DFT results

HSE06 on r2SCAN geometries predicts that SiGe:In (F-43m, N_In = 7.3×10²⁰ cm⁻³, 3.12% of Ge sites) (ordered alloy, neutral dopants in a periodic supercell, undoped r2SCAN lattice parameters, without SOC) (remark: this method missed its lab check) has a hole Drude effective mass of 0.326 mₑ and a bare plasma energy of 1.76 eV.